Calculated properties

According to DFT (LDA), cubic PuRh₃ [Pm3̄m, No. 221] has a near-Fermi-level density of states (DOS, window half-width ≈ 0.4 eV) of 3.436 states/eV per atom.

According to DFT-r2SCAN, substitutional silicon on the titanium site in gamma TiAl (1 out of 16) has a near-Fermi-level density of states (DOS, window half-width ≈ 0.4 eV) of 0.725 states/eV per atom.

According to optB88-vdW, a neutral lanthanum vacancy in tetragonal MgLaSn [P4/nmm, No. 129] (supercell size: 24 atoms) has a near-Fermi-level density of states (DOS, window half-width ≈ 0.4 eV) of 0.669 states/eV per atom.

According to DFT (LDA), trigonal HfPd₄Te₅Se₅ [P3m1, No. 156] has a near-Fermi-level density of states (DOS, window half-width ≈ 0.4 eV) of 0.436 states/eV per atom.